Computed values

When LiBiS2 (space group P4/mmm, No. 123) (+0.75% (001) biaxial strain) is calculated with GGA-PBEsol, the calculated bandgap energy is 0.0 eV.

When a free-standing 2D crystal of scandium(III) chloride is calculated with r²SCAN (remark: doubtful), the directional harmonic mean hole mass ⟨1/mh*⟩⁻¹ is 1.316 m₀.